Simulation summary

Experiment gives Nb6Co16Ge7 (Fm-3m) a = 11.476 Å (G phase, Mg6Mn23 type).
Task: estimate the DFT (PBE) result for Nb6Co16Ge7 (space group Fm-3m).
Answer: lattice constant a 11.38 Å